Calculated properties

Q: What does HSE06-D3(BJ)//r2SCAN+rVV10 give for the reaction AsH2C(CH3)3(g) → AsHC(CH3)3* + H* (dissociative adsorption) at the two atoms of the upper terrace's last dimer (bare Si and bare Si) on clean Si(001)-2×1 with rebonded SB steps (4.73 nm² cell) (remark: not checked against measurements; a bare dimer is flat rather than buckled in some state; other bonds change too; the steps were kept buckled, though a level form with spins is lower in some methods)?
A: The adsorption energy before reaction (negative if bound) is -1.91 eV.

Q: What does HSE06-D3(BJ)//r2SCAN+rVV10 with a ωB97M-V cluster correction give for the etch step (*O)SiF3 + HCl(g) → *OH + SiClF3(g) (HCl breaking the last Si-O back bond; once the site has reacted with 1 HF) on amorphous SiO2 surface with 4.1 fluorine atoms per square nanometer (at the Si that starts bonded to F at 1.56, F at 1.57, F at 1.57 and O at 1.61 Å, whose 1.61 Å bond breaks, 1.45 nm² cell) (remark: not checked against measurements; one patch of a glass that a learned potential made; one site of one small amorphous model; the surface is metastable, as it has a lower form)?
A: The adsorption energy before reaction (negative if bound) is -0.18 eV, the reaction energy (from the separated reactants to the separated products) is 0.29 eV, the reaction energy (from the separated reactants to the adsorbed products, before desorption) is -0.08 eV and the desorption energy of the gaseous product is 0.37 eV.

Q: What does rev-vdW-DF2//r2SCAN+rVV10 give for the reaction SiCl2(g) + Cl* → SiCl3* (insertion in a surface bond) at a surface Si atom on Cl-covered Si(001)-2×1, with one Ge atom just under the site (2.36 nm² cell) (remark: not checked against measurements)?
A: The adsorption energy before reaction (negative if bound) is -0.25 eV and the reaction energy (from the separated reactants to the product) is -1.32 eV.

Q: What does r2SCAN+rVV10 give for the etch step (*Ge)2(*GeCl)GeCl + HCl(g) → (*Ge)(*GeCl)GeCl2 + *GeH (HCl breaking the Ge-Ge back bond) on Ge(100)(2×1)-Cl, one Cl atop each dimer atom (1.28 nm² cell) (remark: not checked against measurements)?
A: The adsorption energy before reaction (negative if bound) is -0.16 eV and the reaction energy (from the separated reactants to the product) is 0.32 eV.

Task: estimate the RPBE//r2SCAN+rVV10 result for the etch step (*N)2(*NH)SiF + HF(g) → (*N)2SiF2···*NH2 (HF adding across the Si-N back bond (to *NH); biaxially strained by -2%) on β-Si3N4(0001) surface with 6.0 NH2 groups and 6.0 NH groups per nm² (1.44 nm² cell) (remark: not checked against measurements).
Answer: adsorption energy before reaction (negative if bound) -0.23 eV and reaction energy (from the separated reactants to the product) 0.75 eV

Task: estimate the RPBE//r2SCAN+rVV10 result for the reaction SiH4(g) → SiH3* + H* (dissociative adsorption; SiH3 goes to the Si atom and H to the Ga atom) at the two atoms of one dimer (bare Si and bare Ga) on 2×1-reconstructed clean Si(001) (2.36 nm² cell) (remark: not checked against measurements).
Answer: adsorption energy before reaction (negative if bound) 0.15 eV and reaction energy (from the separated reactants to the product) -0.80 eV

Task: estimate the rev-vdW-DF2//r2SCAN+rVV10 result for the etch step CF3I(g) → CF3 (on 1 Hf and 1 O) + I (on 1 Hf) (CF3I breaking its C-I bond) on amorphous HfO2 at zero adsorbate coverage (1.19 nm² cell) (remark: not checked against measurements; one patch of a glass that a learned potential made).
Answer: adsorption energy before reaction (negative if bound) -0.77 eV and reaction energy (from the separated reactants to the product) -1.72 eV

Q: What does rev-vdW-DF2//r2SCAN+rVV10 give for the etch step COF2(g) → COF (on 1 O and 1 Ti) + F (on 1 Ti) (COF2 breaking its C-F bond) on bare anatase TiO2(101) (1.16 nm² cell) (remark: not checked against measurements)?
A: The adsorption energy before reaction (negative if bound) is -0.52 eV and the reaction energy (from the separated reactants to the product) is -1.54 eV.

Task: estimate the RPBE//r2SCAN+rVV10 result for the reaction PH3(g) → PH2* + H* (dissociative adsorption; PH2 goes to the Si atom and H to the Ge atom) at the two atoms of one dimer (bare Si and bare Ge) on clean Si0.75Ge0.25(001)-(2×1) at the in-plane lattice constant of Si (−1.0% strain) (2.36 nm² cell) (remark: not checked against measurements; one random arrangement of the alloy).
Answer: adsorption energy before reaction (negative if bound) -0.67 eV and reaction energy (from the separated reactants to the product) -1.18 eV

Q: What does rev-vdW-DF2//r2SCAN+rVV10 give for the reaction SiHCl3(g) → SiHCl2* + Cl* (dissociative adsorption; SiHCl2 goes to the As atom and Cl to the Si atom) at the two atoms of one dimer (bare Si and bare As) on hydrogen-passivated (2×1) reconstruction of the silicon (001) surface, outside the reaction site (2.36 nm² cell) (remark: not checked against measurements)?
A: The adsorption energy before reaction (negative if bound) is -0.33 eV and the reaction energy (from the separated reactants to the product) is -0.39 eV.

Task: estimate the rev-vdW-DF2//r2SCAN+rVV10 result for the reaction CH3Cl(g) → CH3* + Cl* (dissociative adsorption; CH3 goes to the C atom and Cl to the Si atom) at an atom of a step's edge and a top atom bonded to it (bare Si and bare C) on otherwise hydrogen-terminated 4H-SiC(000-1) surface with steps one bilayer high (2.62 nm² cell) (remark: not checked against measurements).
Answer: adsorption energy before reaction (negative if bound) -0.54 eV and reaction energy (from the separated reactants to the product) -3.88 eV

Q: What does rev-vdW-DF2//r2SCAN+rVV10 give for the reaction NH3(g) + Cl* → NH2* + HCl(g) (exchange with a surface group; the molecule's H atom bonds to the surface group's Cl atom, and the rest of the molecule stays on the surface) at a surface Ga atom on H-terminated GaN(0001) apart from the reaction site (H on three top atoms in four, a neighbouring Ga bears H, 1.05 nm² cell) (remark: not checked against measurements)?
A: The adsorption energy before reaction (negative if bound) is -1.94 eV and the reaction energy (from the separated reactants to the separated products) is 0.68 eV.

Task: estimate the r2SCAN+rVV10 result for the reaction Ni(CO)4 → Ni(CO)3* + CO* (dissociative adsorption) on unpassivated Rh(111) surface (0.99 nm² cell) (remark: not checked against measurements; r2SCAN+rVV10's magnetism here may be an artefact).
Answer: adsorption energy before reaction (negative if bound) -3.95 eV and reaction energy (from the separated reactants to the product) -4.27 eV